When the gas-phase dissociative ionization e⁻ + AlH2(OiPr) → AlH(OiPr) + H⁺ + 2 e⁻ is calculated with PBE0-D3(BJ)//ωB97X-D3(BJ) (remark: not checked against measurements), the reaction threshold energy from thermochemistry at 0 K is 17.01 eV.
When anatase TiO2 with 1 Al for Ti and 1 Ta for Ti in 8 formula units (lowest arrangement found, stress-free, space group P-42m, the ideal anatase cell's axes a ≤ b) is calculated with r2SCAN+rVV10 (remark: this method missed its lab check), the soft phonon frequency for polarization along a is 221 cm-1, the soft-mode wavenumber along b is 221 cm-1, the c-axis soft-mode frequency is 360 cm-1, the proportion of the ionic dielectric response along a arising from the soft phonon is 0.32, the soft-mode fraction of the ionic dielectric constant along b is 0.32 and the ratio of the soft-mode dielectric strength to the ionic permittivity along c is 0.82.
We ran DFT (r2SCAN) on antisite N on the Si sublattice in beta-Si₃N₄ (charge state -2, C1 symmetry) (remark: the defect has a further local mode, which wasn't calculated) and found that its interatomic distance d_N–N from the defect N, averaged over 2 adjacent N atoms is 1.444 Å and its total spin magnetic moment is 1 μ_B.
We ran RPBE on TaN (No. 187) (WC-type crystal, [11̄00] shear loading on (0001), cell otherwise free to relax) and found that its τ_true(γ = 15.2%) is 24.8 GPa and its τ_true(γ = 17.5%) is 23.9 GPa.
When the reaction Si-O + HF → Si-F + H-O of one molecule with one Si-O bond in amorphous Zn2SiO4 (at one 1.63 Å bond picked as typical, with the attacked Si bonded to 4 O, and the leaving O to 1 Si and 2 Zn at angles of 122° and 129° to the bond) is calculated with r2SCAN+rVV10 (remark: a learned potential made the glass; other bonds change too; rough, as the saddle's unstable mode wasn't resolved; a higher saddle may lie on the way), the zero-point correction to ETS, with the free gas and the empty glass as reference is 0.11 eV.
When the reaction Si2H6 → SiH3* + SiH3* (dissociative adsorption) on clean TiN(100) (surface cell area 1.16 nm²) is calculated with rev-vdW-DF2//r2SCAN+rVV10 (remark: r2SCAN+rVV10 missed its lab check on barriers), the Ea (relative to the adsorbed state) is 0.29 eV, the ΔE‡ measured from the infinitely separated reactants is -0.48 eV, the backward reaction barrier is 0.28 eV and the overall activation energy, largest rise from any state to a later one is 0.29 eV.
When La₂InSi₂ (No. 55) (at the r2SCAN equilibrium geometry, lattice constants ordered c < a < b) is calculated with HSE06 + Boltzmann transport with a constant mean free path (remark: the same calculation in r2SCAN missed its lab check; so anisotropic that a polycrystal's value can lie far from the mean), the nH(295 K) from the magnitude of the mean Hall coefficient is 0.569 ×10²² cm⁻³ and the Hall mobility at 295 K normalized to a 1 nm mean free path is 3.35 cm² V⁻¹ s⁻¹.
When the P adatom on Cu(111) (most favorable site, 2.0 P atoms nm⁻²) is calculated with rev-vdW-DF2, the maximum host-atom displacement Δr_max is 0.09 Å and the host deformation energy is 0.07 eV.
We ran r2SCAN ΔSCF on r2SCAN+rVV10 geometries on a C atom (bonded to 3 H, and to 3 Ru of the surface) of intact adsorbed CH3 on Ru(0001) with one hcp-bound O atom per four top-layer Ru atoms (2×2 periodicity) (adsorbate coverage of 0.99 per nm²) (remark: not checked against measurements) and found that its ΔBE(C 1s) vs. C bonded to 4 H in gas-phase CH₄, after adding the work function Φ of the adsorbate-free surface is -1.78 eV, its initial-state C 1s binding energy shift (vs. C bound to 4 H in gaseous CH₄, work function of the adsorbate-free surface added) is 2.42 eV and its screening contribution ΔE_scr to the C 1s XPS shift from C with 4 H nearest neighbours in CH₄ vapour, after adding the surface's pre-adsorption work function is -4.20 eV.
We ran ωB97M-V/SMD//B3LYP-D4 with no outer waters on the [Zn(C₃H₄N₂)(H₂O)₅]2+ cation in aqueous media (octahedral, singlet, ligand bound by 1 ring N, protonated at ring N; ligand, in any protonation state: pyrazole) and found that its HOMO eigenvalue is -9.912 eV, its LUMO eigenvalue (state may have diffuse character) is 0.317 eV, its solvation free energy (continuum model) is -843.6 kJ mol⁻¹ and its dipole moment μ about the centre of mass is 11.44 D.
We ran DFT (r2SCAN) on Mn segregant at the coincidence interface between Cu(111) and β-Si₃N₄(0001) (A = 0.50 nm² per solute, coincidence lattice of 9:1 surface meshes, azimuthal rotation 0°, Si₃N₄ strained by -0.3% and -0.3%) (remark: not checked against measurements; an idealized interface, with no sites tried inside the Si3N4; the conductor would break within itself first; the fracture surfaces are metastable; includes a transfer of charge that parted faces wouldn't have) and found that its free-surface segregation energy of a substitutional solute in bulk copper, segregated to the Si₃N₄ fracture surface (negative if bound) is -1.17 eV.
We ran HSE06 on r2SCAN+rVV10 geometries on antipolar orthorhombic (Pbca) HfO2 with La on 6.25% of the cation sites and W on 3.12% of the cation sites (stress-free, one quasi-random Hf29La2WO64 cell) (remark: not checked against measurements) and found that its highest occupied level relative to that of the polar Pca2_1 phase, aligned at the anions is -0.03 eV and its conduction band minimum relative to that of the polar Pca21 phase (aligned at the anions) is -0.06 eV.
We ran r2SCAN+rVV10 on the reaction O-H* + PCl3 → O-PCl2* + HCl on amorphous HfO₂ surface bearing 6.7 OH groups per nm² (1.19 nm² surface unit cell) (remark: one patch of a glass that a learned potential made; other bonds change too) and found that its dTS(H–Cl) of the bond formed in the reaction is 3.11 Å, its dTS(P–O) of the bond formed in the reaction is 1.81 Å, its O–H separation at the saddle point for the bond that breaks is 0.97 Å, its P–Cl separation at the saddle point for the bond that breaks is 2.30 Å and its TS imaginary frequency (lower bound) is 52 cm-1.
We ran transition-state theory on rev-vdW-DF2//r2SCAN+rVV10 on the reaction [C5H14NSi]* + Mo(MeCp)(CO)2(NO) → MeCp* + [C5H14NSi]Mo(CO)2(NO)* (Mo(MeCp)(CO)2(NO) = dicarbonyl(methylcyclopentadienyl)(nitrosyl)molybdenum) at a full inhibitor layer of (dimethylamino)trimethylsilane (bound by SiMe3(NMe2) → SiC5H14N* + ½ H2; 2.0 per nm²) on clean W(110) surface (1.48 nm² periodic slab, gas held at 10 Pa) (remark: not checked against measurements; from a constrained structure, not a true saddle; with estimated vibrations) and found that its log10(k/s⁻¹) from the adsorbed state at 250 °C is -23.7.
When the reaction GeH4 → GeH3* + H* (opening one of the surface's Si-O bonds) on dried amorphous SiO2, with strained, exposed Si and 1.4 free OH per nm² (1.45 nm² cell, gas at 10 Pa) is calculated with transition-state theory on HSE06-D3(BJ)//r2SCAN+rVV10 (remark: r2SCAN+rVV10 missed its lab check on sticking probabilities; one patch of a glass that a learned potential made; the slab has a lower form), the activation energy of the reaction from the adsorbed state, from the local Arrhenius slope at 250 °C is 0.61 eV, the log10(k/s⁻¹) from the adsorbed state at 250 °C is 5.0, the lg(k_rev/s⁻¹), T = 250 °C is 0.7 and the log10 of the forward turnover frequency in s⁻¹ at 250 °C, neglecting the reverse reaction is -1.7.
We ran DFT (r2SCAN) on an O atom (bonded to 1 In, 1 Ga and 1 Zn; 3.08 Å from the defect) at an O vacancy (charge 0; the missing O was bonded to 1 In, 1 Ga and 2 Zn; nearest metals Ga at 1.6 Å, In at 1.7 Å, Zn at 2.4 Å, Zn at 2.5 Å and Zn at 3.5 Å) in amorphous In-Ga-Zn-O (In:Ga:Zn = 4:1:1) (remark: such values missed their lab check; a learned potential made the glass) and found that its ¹⁷O quadrupole coupling constant (C_Q) is -3.71 MHz and its electric field gradient asymmetry parameter is 0.85.
We ran PBE0-D3(BJ)//ωB97X-D3(BJ) on the gas-phase dissociative electron attachment e⁻ + Si(NEt2)(OMe)3 → Si(NEt2)(OMe)2⁻ + OCH3 (remark: not checked against measurements) and found that its reaction threshold energy from thermochemistry at 0 K is 3.75 eV.
When an ordered monolayer of the aminosilane C6H17NSi (O-H* + R-SiMe2(NMe2) → O-SiMe2R* + HNMe2, R = ethyl) on hydroxyl-terminated α-Al₂O₃(0001) (bridging OH, 15.3 nm⁻²) (Γ = 2.04 molecules nm⁻², 2/cell) is calculated with rev-vdW-DF2, the mean number of surface anchoring bonds is 1 per molecule and the mean bonding distance between silicon in the molecule and oxygen in the surface is 1.67 Å.
When the gas-phase reaction Al(OH)3 → Al(OH)2 + OH is calculated with a collision-limit estimate on ωB97M-V//PBE0-D3(BJ) (remark: not checked against measurements), the log₁₀ of the upper-bound high-pressure-limit rate coefficient in s⁻¹ at 200 °C is -41.5, the log₁₀ of the upper-bound high-pressure-limit rate coefficient in s⁻¹ at 300 °C is -31.1 and the log₁₀ of the upper-bound high-pressure-limit rate coefficient in s⁻¹ at 400 °C is -23.8.
We ran RPBE//r2SCAN+rVV10 on the reaction I* + H* → HI(g) (recombinative desorption) at the two atoms of one dimer (Ge-I and Ge-H) on otherwise H-covered Si(001)-2×1 (2.36 nm² cell) (remark: not checked against measurements; a structure isn't fully relaxed) and found that its reaction energy to the adsorbed products, before desorption is 2.09 eV and its desorption energy of the gas-phase product is -0.30 eV.
When interstitial O near the a-HfO₂/a-InGaZn₄O₇ interface (3.3 Å into the amorphous InGaZn4O7 from interface 1, bonded to 1 O + 2 Zn at charge 0, bonded to 1 Hf + 3 Zn at charge -2, Fermi level at the VBM of amorphous InGaZn4O7, against O2 molecules) is calculated with HISS (remark: one site in one model; includes a wider rearrangement of the stack; the defect moves or rebonds away from this site; its depth differs with its charge; not checked against measurements), the defect formation energy in charge state -1 is 3.17 eV.
We ran r2SCAN+rVV10//rev-vdW-DF2 on IrH(PF₃)₄(g) + 9/2 O₃(g) → Ir(s) + 4 POF₃(g) + 9/2 O₂(g) + 1/2 H₂O(g) (remark: this method missed its lab check, putting depositions too far uphill) and found that its ZPE-uncorrected reaction energy (electronic energies only) is -18.83 eV, its reaction free energy at 200 °C with each gas at 1 bar is -21.03 eV, its reaction free energy at 300 °C with each gas at 1 bar is -21.50 eV and its reaction free energy at 400 °C with each gas at 1 bar is -21.95 eV.
We ran rev-vdW-DF2//r2SCAN+rVV10 on the etch reaction AlF3(s) + HBr(g) → AlF2Br(g) + HF(g) of AlF₃ bulk phase (R-3c) (remark: only r2SCAN+rVV10 has a lab check's verdict) and found that its overall reaction energy per atom removed is 3.07 eV.
When an In atom (bonded to 5 O; 3.68 Å from the defect) at interstitial H (charge -1; as H on metal; nearest metals Zn at 1.7 Å, In at 1.9 Å, Zn at 3.2 Å, Ga at 3.3 Å and Ga at 3.3 Å) in amorphous In-Ga-Zn-O (In:Ga:Zn = 1:1:2) is calculated with HSE06 on r2SCAN geometries (remark: such values missed their lab check, which had only other elements; a learned potential made the glass; usually not the lowest form at this charge), the nuclear quadrupole interaction constant C_Q(¹¹⁵In) is -92 MHz.
When LuAu3Al7 (R-3c) (r2SCAN structure) is calculated with r2SCAN + Boltzmann transport with a constant relaxation time (remark: this method missed its lab check on Hall coefficients for a constant mean free path; so anisotropic that a polycrystal's value can lie far from the mean), the weak-field ordinary Hall coefficient at 295 K with the magnetic field along the a axis is 8.30 ×10⁻¹⁰ m³/C, the ordinary Hall resistivity per unit field ρH/B at 295 K for weak B along c (negative for electron-like conduction) is 0.930 ×10⁻¹⁰ m³/C and the ordinary Hall coefficient R0 in the weak-field limit at 295 K, averaged over directions (negative for electron-like carriers) is 5.85 ×10⁻¹⁰ m³/C.
When Sc-substituted wurtzite AlN (25% cation-site substitution) (σ = 0, Al₃₆Sc₁₂N₄₈ SQS (one configuration), homogeneous P reversal, wurtzite → h-BN-like → inverted wurtzite) is calculated with DFT-PBEsol, the c-axis spontaneous polarization, half the polarization change on switching is 115.6 μC/cm².
We ran DFT (r2SCAN) on an O atom (bonded to 1 In and 2 Ga at 1.84 to 2.18 Å) in InGaZnO₄ in a low-density amorphous state at 4.75 g/cm³ (pristine, quenched model 3) (remark: such values missed their lab check; a learned potential made the glass) and found that its ¹⁷O quadrupole coupling constant (C_Q) is 5.79 MHz and its electric field gradient asymmetry parameter is 0.16.
When the N–N complex (N_O–N_O) in monoclinic Ga₂O₃ (charge -1, spin 1/2, on the O site with 3 Ga at a mean 1.87 Å and the O site with 3 Ga at a mean 1.87 Å, about C2h symmetry, nucleus: N with 3 Ga at 1.85 to 1.90 Å, part of the defect and with the most spin, mean of 2 alike) is calculated with PBEsol on HSE06 geometries (remark: this charge is never the stable one), the ¹⁴N Fermi contact hyperfine constant is 41.8 MHz, the nitrogen-14 anisotropic hyperfine parameter (A∥ − a)/2 is 22.3 MHz, the ¹⁴N quadrupole coupling constant e²qQ/h is 0.55 MHz and the atomic spin population (Voronoi partitioning) is 0.457 electrons.
When a Si•(Si₂O) dangling bond near the SiO₂/Si₀.₇₅Ge₀.₂₅(001) interface with the Si₀.₇₅Ge₀.₂₅ held to the Si in-plane lattice (0.7 Å into the Si0.75Ge0.25 from interface 2, total charge 0, reaction: Si-H → bare Si + H in a nearby bond) is calculated with DFT (r2SCAN) (remark: one path at one site in one model; the same calculation in HSE06 missed its lab check), the ΔE‡ (forward) is 2.86 eV, the activation energy for the reverse reaction, Ea,r is 0.75 eV and the reaction energy, ΔE is 2.10 eV.
When the vacancy–Ta complex (V_Sn–Ta_Sn) in rutile SnO₂ (charge -3, atom: Ta with 6 O at 1.83 to 2.15 Å, part of the defect) is calculated with DFT (r2SCAN), the QTAIM atomic charge of Ta in the ground state is 2.90 e.
When an ordered alloy formed by replacing 1 out of every 16 Si atoms with Bi in Si (No. 227) (cell formula Si₁₅Bi, SG F4̄3m, charge 0, tensile axis [111], other σij = 0) is calculated with DFT (r2SCAN), the dilatation at 1% applied strain in tension is 0.5 %, the dilatation at 2.5% applied strain in tension is 1.3 %, the dilatation at 5% applied strain in tension is 2.8 %, the dilatation at 7.5% applied strain in tension is 4.6 %, the dilatation at 10% applied strain in tension is 6.4 % and the dilatation at 12.5% applied strain in tension is 8.4 %.
When gaseous AlMe3(NH3) (name: amminetrimethylaluminium) is calculated with binary-encounter-Bethe (BEB) theory on Hartree-Fock orbitals with an ωB97M-V threshold (remark: not checked against measurements), the ionization rate constant Kiz for Maxwellian electrons at Te = 2 eV is 6e-16 m³/s, the ionization rate constant Kiz for Maxwellian electrons at Te = 3 eV is 4.2e-15 m³/s, the ionization rate constant Kiz for Maxwellian electrons at Te = 5 eV is 2.5e-14 m³/s and the ionization rate constant Kiz for Maxwellian electrons at Te = 10 eV is 1.2e-13 m³/s.